DFT results

r²SCAN run on Sc6SiS5 (C2/m), (10-1) slab finished: surface energy γ = 0.69 J/m²
r2SCAN+rVV10 run on SrZrO3 (Pnma), (121) surface finished: surface energy γ = 1.52 J/m²
r2SCAN+rVV10 run on CuMgInTe3 (C2221), (301) surface finished: surface energy γ = 0.52 J/m²
r²SCAN run on Ag8Zn3NiSc4F28 (P-1), (01-1) slab finished: surface energy γ = 0.48 J/m²
r²SCAN run on Li2BaSrH6 (P4/mmm), (001) slab finished: surface energy γ = 0.72 J/m²
r²SCAN run on brownmillerite dicalcium aluminate, (110) slab (remark: may be polar) finished: surface energy γ = 2.32 J/m²
r²SCAN run on TiFe2Co5 (Pbam), (201) slab finished: surface energy γ = 2.50 J/m²
r²SCAN run on Ba4Ag4Ge2Te9 (Pbam), (101) slab finished: surface energy γ = 0.40 J/m²
r²SCAN run on MgBe8Cd7Ge16P32 (I-4), (100) slab finished: surface energy γ = 1.42 J/m²
r²SCAN run on Hf2Be2Ga (P4/mbm), (110) surface finished: surface energy γ = 2.30 J/m²
r²SCAN run on Ti4TaIr (C2/m), (310) slab finished: surface energy γ = 2.20 J/m²
r²SCAN run on GdPdIn (P-62m), (10-11) surface finished: surface energy γ = 1.22 J/m²
r²SCAN run on ZrCoCu (Imma), (013) slab finished: surface energy γ = 2.02 J/m²
r²SCAN run on Zr2TcCo (Fm-3m), (111) slab finished: surface energy γ = 2.34 J/m²
r²SCAN run on Sc3CuAl3Ge2 (P-62m), (20-21) slab finished: surface energy γ = 1.36 J/m²
r2SCAN+rVV10 run on RbCuTe2 (P4/nmm), (201) surface finished: surface energy γ = 0.34 J/m²
r²SCAN run on CuPt-type InGaP2, (01-18) slab finished: surface energy γ = 0.75 J/m²
r²SCAN run on Mo5C2 (C2/c), (31-1) slab finished: surface energy γ = 2.83 J/m²
r²SCAN run on Cu5Sn2Te7 (C2), (112) slab finished: surface energy γ = 0.37 J/m²
r²SCAN run on Mn5Si2 (P41212), (101) slab finished: surface energy γ = 1.75 J/m²
r2SCAN+U run on hexagonal zinc metatitanate, (0001) slab finished: surface energy γ = 0.72 J/m²
r²SCAN run on Zn18NiW17N36 (P3m1), (0001) slab, no spin (remark: may be polar) finished: surface energy γ = 1.64 J/m²
r²SCAN run on C14 HfAl2, (20-21) slab finished: surface energy γ = 1.76 J/m²
r2SCAN+rVV10 run on AgIn2I3 (Pnma), (110) slab (remark: perhaps lowered by a distortion) finished: surface energy γ = 0.23 J/m²